Computed values

Br6 Tl2 W1 (space group I4/m) / HSE06 / calculated electronic band gap: 1.11 eV